{"compound": "InGaZnO4 (amorphous, low density, 5.24 g/cm³)", "system": "Zn atom (bonded to 4 O at 1.94 to 2.02 Å), no defects, quench #2", "method": "DFT (r2SCAN)", "remark": "such values missed their lab check; a learned potential made the glass", "⁶⁷Zn NMR quadrupolar coupling parameter C_Q [MHz]": 53.7, "asymmetry η_Q of the quadrupole coupling tensor": 0.12}